Formula  Symmetry  Theory  Mean distance from the Ta site to its first shell of neighbours [Å]
monoclinic Ta3Ru3P2  Pm  DFT (PBEsol)  2.860